Task: estimate the transition-state theory on HSE06-D3(BJ)//r2SCAN+rVV10 result for octylphosphonic acid adsorbed on amorphous SiO2 with 4.1 OH per nm² (2.90 nm² cell) (remark: not checked against measurements; one patch of a glass that a learned potential made; the slab has a lower form).
Answer: Arrhenius desorption activation energy of the intact molecule at 250 °C 1.84 eV, common logarithm of k_des in s⁻¹ for the molecularly adsorbed species leaving intact at 150 °C -0.6, common logarithm of k_des in s⁻¹ for the molecularly adsorbed species leaving intact at 250 °C 3.6, common logarithm of k_des in s⁻¹ for the molecularly adsorbed species leaving intact at 350 °C 6.4 and common logarithm of k_des in s⁻¹ for the molecularly adsorbed species leaving intact at 450 °C 8.4